Calculated properties

ordered CdS0.125Se0.25Te0.625 (space group #25) / GAM (remark: doubtful: it includes the strain energy of another functional's geometry) / formation energy: -0.40 eV/atom
NiCu2MnTe4 (space group #111) / PBEsol / formation energy: -0.08 eV/atom
ordered BiTa0.5Nb0.5O4 (space group #13) / PBEsol / formation energy: -2.13 eV/atom
Ga2NP (space group Pmn21) / r2SCAN / formation energy: -0.36 eV/atom